Computed values

compound; case; functional; remark; 0 K thermochemical limit for the reaction [eV]
the gas-phase dissociative ionization e⁻ + Hf(CF3)(OMe)3 → Hf(OMe)3 + CF3⁺ + 2 e⁻; -; r²SCAN-D4//ωB97X-D3(BJ); not checked against measurements; 12.40
gas-phase ion-pair formation e⁻ + SiMe2(OSiH3) → SiMe(OSiH3)⁺ + CH3⁻ + e⁻; -; ωB97M-V//ωB97X-D3(BJ); not checked against measurements; 10.05
ReCl⁺ + Cl + 2e⁻ channel in electron ionization of gaseous ReCl2; -; CCSD(T)//ωB97X-D3(BJ); not checked against measurements; 12.34
gas-phase dissociative electron attachment e⁻ + W(vinyl)F5 → W(vinyl)F4⁻ (rearranged) + F; -; ωB97M-V//ωB97X-D3(BJ); "not checked against measurements; a ground state's spin is unsure"; 1.88
gas-phase dissociative ionization e⁻ + IrCp(NMe3) → Ir(NMe3)⁺ (rearranged) + Cp + 2 e⁻; -; B2GP-PLYP-D3(BJ)//ωB97X-D3(BJ); not checked against measurements; 9.51
gas-phase dissociative electron attachment e⁻ + MeCH=NH → CH3CNH⁻ + H; parent molecule: ethanimine; r²SCAN-D4//ωB97X-D3(BJ); not checked against measurements; 3.57
reaction RuCl2(g) + e⁻ → RuCl⁻(g) + Cl(g); -; r²SCAN-D4//ωB97X-D3(BJ); not checked against measurements; 2.71
F⁻ formation from gaseous CF3CF2CH3 by electron-induced ion-pair dissociation, leaving CH3CFCF3⁺; parent molecule: 1,1,1,2,2-pentafluoropropane; ωB97M-V//ωB97X-D3(BJ); not checked against measurements; 10.20